{"compound": "4H-silicon carbide", "system": "substitutional Mg impurity at the Si site complexed with a Si antisite on the C site (Mg_Si–Si_C), h site of Si, k site of C, net magnetization 1 μB in the +1 charge state and 0 μB in the 0 charge state, 0 charge state in a metastable structure", "method": "HISS + one-dimensional multiphonon theory with HSE06 coupling", "remark": "it has rearranged away from the named sites; one charge is never the lowest (negative U); other routes probably dominate; such values missed their lab check badly, and real capture can be far faster", "direct multiphonon capture cross-section at 300 K (electron capture at charge +1) [cm²]": 4.3e-24}
{"compound": "monoclinic hafnia", "space_group": "P21/c", "system": "substitutional Ba impurity at the Hf site complexed with a substitutional F impurity at the O site (Ba_Hf–F_O), O site with Hf coordination number 3 and average bond distance 2.08 Å, supercell moment 1 μB for charge 0, 0 μB for charge -1", "method": "DD-r2SCAN + one-dimensional multiphonon theory with HSE06 coupling", "remark": "one charge is never the lowest (negative U); the host also self-traps holes; from an extrapolated curve; near or past the s-wave limit, so it only shows fast capture; such values missed their lab check badly, and real capture can be far faster", "direct multiphonon capture cross-section at 300 K (hole capture at charge -1) [cm²]": 8.5e-15}
{"compound": "corundum (aluminum oxide)", "system": "substitutional C impurity at the Al site (C_Al), μ_tot(q = +1) = 0 μB, μ_tot(q = 0) = 1 μB", "method": "DD-r2SCAN + one-dimensional multiphonon theory with HSE06 coupling", "remark": "other routes probably dominate; such values missed their lab check badly, and real capture can be far faster", "direct multiphonon capture cross-section at 300 K (electron capture at charge +1) [cm²]": 2.7e-21}
{"compound": "β-gallium(III) oxide", "space_group": "C2/m", "system": "substitutional Be impurity at the Ga site (Be_Ga), Ga site with O coordination number 4 and average bond distance 1.84 Å, supercell moment 1 μB for charge 0, 0 μB for charge -1", "method": "HSE06 + one-dimensional multiphonon theory", "remark": "the carrier changes its orbital on the way; such values missed their lab check badly, and real capture can be far faster", "direct multiphonon capture cross-section at 300 K (electron capture at charge 0) [cm²]": 1.4e-20, "direct multiphonon capture cross-section at 150 K (electron capture at charge 0) [cm²]": 2.4e-21, "direct multiphonon capture cross-section at 450 K (electron capture at charge 0) [cm²]": 7.1e-20, "direct multiphonon capture coefficient at 300 K (electron capture at charge 0) [cm³/s]": 3.2e-13, "activation energy of the capture cross-section near 300 K (electron capture at charge 0) [eV]": 0.10}
{"compound": "rutile (titanium dioxide)", "system": "substitutional Ru impurity at the Ti site (Ru_Ti), μ_tot(q = 0) = 2 μB, μ_tot(q = -1) = 1 μB", "method": "HISS + one-dimensional multiphonon theory with HSE06 coupling", "remark": "depends on the cell's size; such values missed their lab check badly, and real capture can be far faster", "direct multiphonon capture cross-section at 300 K (electron capture at charge 0) [cm²]": 4.8e-18}
{"compound": "diamond cubic Si", "space_group": "Fd-3m", "system": "Sn on Si's site next to interstitial C, net spin 1 μB at charge +1 and 0 μB at charge 0", "method": "HSE06 + one-dimensional multiphonon theory", "remark": "other routes probably dominate; such values missed their lab check badly, and real capture can be far faster", "direct multiphonon capture cross-section at 300 K (hole capture at charge 0) [cm²]": 6.9e-16, "direct multiphonon capture cross-section at 150 K (hole capture at charge 0) [cm²]": 3.2e-16, "direct multiphonon capture cross-section at 450 K (hole capture at charge 0) [cm²]": 1.2e-15, "direct multiphonon capture coefficient at 300 K (hole capture at charge 0) [cm³/s]": 1.1e-08, "activation energy of the capture cross-section near 300 K (hole capture at charge 0) [eV]": 0.04}
{"compound": "wurtzite AlN", "space_group": "P63mc", "system": "Ag on Al's site, net spin 1 μB at charge -1 and 0 μB at charge -2", "method": "HISS + one-dimensional multiphonon theory with HSE06 coupling", "remark": "from an extrapolated curve; other routes probably dominate; such values missed their lab check badly, and real capture can be far faster", "direct multiphonon capture cross-section at 300 K (hole capture at charge -2) [cm²]": 2.7e-22}
{"compound": "α-gallium nitride", "system": "substitutional Ca impurity at the Ga site complexed with a substitutional Mn impurity at the Ga site (Ca_Ga–Mn_Ga), μ_tot(q = 0) = 3 μB, μ_tot(q = -1) = 4 μB", "method": "HSE06 + one-dimensional multiphonon theory", "remark": "from an extrapolated curve; other routes probably dominate; such values missed their lab check badly, and real capture can be far faster", "direct multiphonon capture cross-section at 300 K (hole capture at charge -1) [cm²]": 6.6e-16, "direct multiphonon capture cross-section at 150 K (hole capture at charge -1) [cm²]": 7.6e-16, "direct multiphonon capture cross-section at 450 K (hole capture at charge -1) [cm²]": 9e-16, "direct multiphonon capture coefficient at 300 K (hole capture at charge -1) [cm³/s]": 6.7e-09, "activation energy of the capture cross-section near 300 K (hole capture at charge -1) [eV]": 0.01}